compound	symmetry	case	method	remark	result
Ca4GeSe5	I4	-	r²SCAN and r²SCAN+rVV10	signs depend on the cell's orientation	electronic EO coefficient r33^el -3.99 pm/V; electronic EO coefficient r51^el -0.69 pm/V; electronic EO coefficient r13^el -0.70 pm/V; electronic EO coefficient r41^el 0.00 pm/V
ZnMnSe2	P3m1	-	r²SCAN and PBEsol+U	signs depend on the cell's orientation	piezoelectric constant e15 0.06 C m⁻²; piezoelectric constant e22 -0.07 C m⁻²; piezoelectric constant e31 0.06 C m⁻²; piezoelectric constant e33 -0.07 C m⁻²
hexagonal hafnium diboride	-	at 300 K	r2SCAN	-	median phonon mean free path for heat conduction 270 nm; median phonon group velocity (heat-carrying modes) 3.6 km/s; median heat-carrier lifetime 78 ps
C4H12F2Ga2N2O8P2	P-1	holes	r²SCAN with spin–orbit coupling	The holes are so heavy that they may hop rather than move in bands, which the calculation assumes	maximum power factor per unit relaxation time (PF/τ) at 300 K 8.3 ×10¹⁰ W/(m K² s); maximum power factor per unit relaxation time (PF/τ) at 600 K 10 ×10¹⁰ W/(m K² s); maximum power factor per unit relaxation time (PF/τ) at 900 K 10 ×10¹⁰ W/(m K² s)
PtGeS	Pca21	-	r2SCAN	-	computed minimum direct band gap 1.60 eV; bandgap calculated with spin–orbit coupling (SOC) 1.05 eV
BaCuP2O7	P-1	-	r2SCAN	-	E_above_hull 0.0 meV/atom; cohesive energy 5.41 eV/atom; ρ_calc 4.36 g/cm3
cubic BAs	F-43m	-	HSE06 with spin–orbit coupling	-	relaxation-time-normalized electrical conductivity of the undoped crystal at 900 K 0.00022 ×10¹⁸ per Ω m s
Ba2CaSeO6	Fm-3m	-	r2SCAN	-	electronic part of the relative permittivity (ε_el) 3.87; ionic dielectric constant 11.2; index of refraction 1.97; birefringence Δn 0.000; normal-incidence reflectivity from ε_∞ 0.106; α_e 16.1 Å³ per formula unit
antiperovskite Ti3InC	Pm-3m	-	r2SCAN	-	highest phonon frequency ω_max 640 cm-1; mean vibrational frequency 280 cm-1; Debye temperature from the first moment of the phonon density of states 537 K; largest phonon band gap 207 cm-1; vibrational zero-point energy 52.1 meV/atom; constant-volume specific heat (Cv, 298 K) 0.387 J/(g K)
Sr3NiPtO6	R-3c	-	r²SCAN+U	without LO-TO splitting	highest-frequency Γ mode without LO–TO splitting 636 cm-1
silver tetrachloroaurate	C2/c	-	HSE06 with spin–orbit coupling	-	thermopower S (undoped, T = 900 K) -432 μV K⁻¹
Gd2TiO5	Pnma	-	r2SCAN	-	rms atomic displacement of gadolinium per Cartesian direction at 298 K 0.080 Å; rms atomic displacement of titanium per Cartesian direction at 298 K 0.072 Å; rms atomic displacement of oxygen per Cartesian direction at 298 K 0.089 Å
TlHg5Cl11	C2/m	holes	r²SCAN with spin–orbit coupling	-	thermoelectric power at 600 K and a carrier density of 1e+18 cm⁻³ 677 μV K⁻¹; thermoelectric power at 600 K and a carrier density of 1e+19 cm⁻³ 478 μV K⁻¹; thermoelectric power at 600 K and a carrier density of 1e+20 cm⁻³ 279 μV K⁻¹; thermoelectric power at 600 K and a carrier density of 1e+21 cm⁻³ 85 μV K⁻¹
silver iodide	F-43m	n-type conduction	r²SCAN with spin–orbit coupling	-	thermoelectric power at 600 K and a carrier density of 1e+18 cm⁻³ -380 μV K⁻¹; thermoelectric power at 600 K and a carrier density of 1e+19 cm⁻³ -193 μV K⁻¹; thermoelectric power at 600 K and a carrier density of 1e+20 cm⁻³ -63 μV K⁻¹
BaAgBiSe3	P21/m	n-type conduction	HSE06 with spin–orbit coupling	-	thermoelectric power at 600 K and a carrier density of 1e+18 cm⁻³ -514 μV K⁻¹; thermoelectric power at 600 K and a carrier density of 1e+19 cm⁻³ -317 μV K⁻¹; thermoelectric power at 600 K and a carrier density of 1e+20 cm⁻³ -130 μV K⁻¹; thermoelectric power at 600 K and a carrier density of 1e+21 cm⁻³ -15 μV K⁻¹
SrLaFeSnO6	Pc	-	r²SCAN+U and HSE06	-	largest longitudinal piezoelectric stress constant 0.40 C m⁻²; maximum longitudinal piezoelectric strain coefficient 1.9 pC/N; maximum shear piezoelectric response d_shear 2.8 pC/N; magnitude of the piezoelectric charge constant under hydrostatic pressure 0.8 pC/N; maximum longitudinal piezoelectric voltage coefficient 10.1 mV m/N; maximum k_t² 0.3 %